First-principles data

GdFeCoNi3 (Amm2), (010) surface plane by DFT-r2SCAN -> γ_surf 2.01 J m-2
RbCuSe (P63/mmc), (11-20) surface by r2SCAN+rVV10 -> γ_surf 0.42 J m-2
MgCo2O4 (P4122), (111) surface by DFT-r2SCAN -> γ_surf 1.71 J m-2
Li2MgCd4SiTe8 (I-4m2), (112) surface plane by r2SCAN+rVV10 -> γ_surf 0.35 J m-2
tetragonal Mo5Si3, (001) surface plane by DFT-r2SCAN -> γ_surf 2.42 J m-2
NaNbSiO5 (P2_1/c), (10-1) surface plane by r2SCAN+rVV10 -> γ_surf 1.23 J m-2
Pb2Bi2SnTe2Se2S2 (R-3m), (0001) surface plane by r2SCAN+rVV10 -> γ_surf 0.15 J m-2
VW (Pm-3m), (110) surface plane by DFT-r2SCAN -> γ_surf 3.14 J m-2
tetragonal PbTiO3 (P4mm), (210) surface plane by DFT-r2SCAN -> γ_surf 0.87 J m-2
CuAuAs2Te2 (Cc), (111) surface plane by DFT-r2SCAN -> γ_surf 0.29 J m-2
LuHO (F-43m), (211) surface plane by DFT-r2SCAN -> γ_surf 1.42 J m-2
CaSnO3 (Cmcm), (011) surface plane by DFT-r2SCAN -> γ_surf 1.28 J m-2
LiSnS (C2/m), (11-1) surface by DFT-r2SCAN -> γ_surf 0.32 J m-2
CaGdTiTaO7 (Imma), (100) surface plane by DFT-r2SCAN -> γ_surf 1.23 J m-2
Ni3C (R-3c), (10-14) surface, no spin by DFT-r2SCAN -> γ_surf 2.18 J m-2
NF3 (P2_13), (201) surface plane by r2SCAN+rVV10 -> γ_surf 0.06 J m-2
InAl3As4 (I-42m), (110) surface by r2SCAN+rVV10 -> γ_surf 0.90 J m-2
LiSi2As3 (Cmc2_1), (110) surface plane by r2SCAN+rVV10 -> γ_surf 0.70 J m-2
cotunnite HfO2, (011) surface plane by DFT-r2SCAN -> γ_surf 1.41 J m-2
Rh3Sn2Ge (P-6), (11-21) surface by DFT-r2SCAN -> γ_surf 1.35 J m-2
CaCd2(O2)3 (Pbca), (010) surface plane by DFT-r2SCAN -> γ_surf 0.69 J m-2
Mo6IrSi (Pm-3), (221) surface plane by DFT-PBEsol -> γ_surf 3.22 J m-2
Fe2ZnAl3 (C2), (010) surface by DFT-r2SCAN -> γ_surf 1.30 J m-2
Cs2Rb2Te3S3 (P1), (1-21) surface by r2SCAN+rVV10 -> γ_surf 0.30 J m-2